DFT results

1. melt-quenched amorphous (ZrO2)0.726(Ta2O5)0.274: r²SCAN+rVV10 (remark: a learned potential made the glass; this method failed its lab check; its conductivities tend to be low) 600 K thermal conductivity by the Allen-Feldman (AF) method 1.02 W/(m K)
2. melt-quenched amorphous C72Si21H7 (density 1.979 g/cm³): r²SCAN+rVV10 (remark: a learned potential made the glass; this method failed its lab check; its conductivities tend to be low) 100 K thermal conductivity by the Allen-Feldman (AF) method 0.373 W/(m K), 150 K thermal conductivity by the Allen-Feldman (AF) method 0.588 W/(m K), 200 K thermal conductivity by the Allen-Feldman (AF) method 0.758 W/(m K), 250 K thermal conductivity by the Allen-Feldman (AF) method 0.889 W/(m K), 400 K thermal conductivity by the Allen-Feldman (AF) method 1.13 W/(m K), 500 K thermal conductivity by the Allen-Feldman (AF) method 1.21 W/(m K)
3. melt-quenched amorphous Sn5Ge36Te59 (at.%): r²SCAN+rVV10 (remark: a learned potential made the glass; this method failed its lab check; its conductivities tend to be low) 100 K thermal conductivity by the Allen-Feldman (AF) method 0.149 W/(m K), 150 K thermal conductivity by the Allen-Feldman (AF) method 0.155 W/(m K), 200 K thermal conductivity by the Allen-Feldman (AF) method 0.157 W/(m K), 250 K thermal conductivity by the Allen-Feldman (AF) method 0.158 W/(m K), 400 K thermal conductivity by the Allen-Feldman (AF) method 0.159 W/(m K), 500 K thermal conductivity by the Allen-Feldman (AF) method 0.159 W/(m K)
4. melt-quenched amorphous Ge28Sb19Te28Se25 (at.%): r²SCAN+rVV10 (remark: a learned potential made the glass; this method failed its lab check; its conductivities tend to be low) 600 K thermal conductivity by the Allen-Feldman (AF) method 0.164 W/(m K)
5. melt-quenched amorphous Ge45Te39Se16 (at.%): r²SCAN+rVV10 (remark: a learned potential made the glass; this method failed its lab check; its conductivities tend to be low) 600 K thermal conductivity by the Allen-Feldman (AF) method 0.163 W/(m K)
6. melt-quenched amorphous (TiO2)0.373(GeO2)0.321(HfO2)0.269(La2O3)0.036: r²SCAN+rVV10 (remark: a learned potential made the glass; this method failed its lab check; its conductivities tend to be low) 100 K thermal conductivity by the Allen-Feldman (AF) method 0.379 W/(m K), 150 K thermal conductivity by the Allen-Feldman (AF) method 0.526 W/(m K), 200 K thermal conductivity by the Allen-Feldman (AF) method 0.635 W/(m K), 250 K thermal conductivity by the Allen-Feldman (AF) method 0.715 W/(m K), 400 K thermal conductivity by the Allen-Feldman (AF) method 0.851 W/(m K), 500 K thermal conductivity by the Allen-Feldman (AF) method 0.895 W/(m K)
7. melt-quenched amorphous Al2O3–SiO2 (81.8 mol% Al2O3, 18.2 mol% SiO2): r²SCAN+rVV10 (remark: a learned potential made the glass; this method failed its lab check; its conductivities tend to be low) 600 K thermal conductivity by the Allen-Feldman (AF) method 1.85 W/(m K)
8. melt-quenched amorphous Hf0.59Al0.41O0.79N0.67: r²SCAN+rVV10 (remark: a learned potential made the glass; this method failed its lab check; its conductivities tend to be low) 600 K thermal conductivity by the Allen-Feldman (AF) method 0.936 W/(m K)
9. melt-quenched amorphous Ge32Sb34Te34 (at.%): r²SCAN+rVV10 (remark: a learned potential made the glass; this method failed its lab check; its conductivities tend to be low) 600 K thermal conductivity by the Allen-Feldman (AF) method 0.159 W/(m K)
10. amorphous Ti37Ta33Nb30 oxide: r²SCAN+rVV10 (remark: a learned potential made the glass; this method failed its lab check; its conductivities tend to be low) 600 K thermal conductivity by the Allen-Feldman (AF) method 0.953 W/(m K)
11. amorphous ZnSnO3: r²SCAN+rVV10 (remark: a learned potential made the glass; this method failed its lab check; its conductivities tend to be low) 600 K thermal conductivity by the Allen-Feldman (AF) method 0.947 W/(m K)
12. melt-quenched amorphous SiO2–ZrO2 (91 mol% SiO2, 9 mol% ZrO2): r²SCAN+rVV10 (remark: a learned potential made the glass; the cells have voids; this method failed its lab check; its conductivities tend to be low) 600 K thermal conductivity by the Allen-Feldman (AF) method 1.00 W/(m K)
13. melt-quenched amorphous (HfO2)0.778(Ta2O5)0.067(ZrO2)0.111(La2O3)0.044: r²SCAN+rVV10 (remark: a learned potential made the glass; this method failed its lab check; its conductivities tend to be low) 100 K thermal conductivity by the Allen-Feldman (AF) method 0.406 W/(m K), 150 K thermal conductivity by the Allen-Feldman (AF) method 0.559 W/(m K), 200 K thermal conductivity by the Allen-Feldman (AF) method 0.676 W/(m K), 250 K thermal conductivity by the Allen-Feldman (AF) method 0.762 W/(m K), 400 K thermal conductivity by the Allen-Feldman (AF) method 0.902 W/(m K), 500 K thermal conductivity by the Allen-Feldman (AF) method 0.946 W/(m K)
14. amorphous La62Si23Hf9Al6 oxide: r²SCAN+rVV10 (remark: a learned potential made the glass; this method failed its lab check; its conductivities tend to be low) 100 K thermal conductivity by the Allen-Feldman (AF) method 0.385 W/(m K), 150 K thermal conductivity by the Allen-Feldman (AF) method 0.501 W/(m K), 200 K thermal conductivity by the Allen-Feldman (AF) method 0.580 W/(m K), 250 K thermal conductivity by the Allen-Feldman (AF) method 0.633 W/(m K), 400 K thermal conductivity by the Allen-Feldman (AF) method 0.714 W/(m K), 500 K thermal conductivity by the Allen-Feldman (AF) method 0.739 W/(m K)
15. melt-quenched amorphous (SiO2)0.675(La2O3)0.225(B2O3)0.099: r²SCAN+rVV10 (remark: a learned potential made the glass; this method failed its lab check; its conductivities tend to be low) 100 K thermal conductivity by the Allen-Feldman (AF) method 0.350 W/(m K), 150 K thermal conductivity by the Allen-Feldman (AF) method 0.457 W/(m K), 200 K thermal conductivity by the Allen-Feldman (AF) method 0.529 W/(m K), 250 K thermal conductivity by the Allen-Feldman (AF) method 0.580 W/(m K), 400 K thermal conductivity by the Allen-Feldman (AF) method 0.670 W/(m K), 500 K thermal conductivity by the Allen-Feldman (AF) method 0.703 W/(m K)
16. amorphous Zr76La24 oxide: r²SCAN+rVV10 (remark: a learned potential made the glass; this method failed its lab check; its conductivities tend to be low) 600 K thermal conductivity by the Allen-Feldman (AF) method 1.05 W/(m K)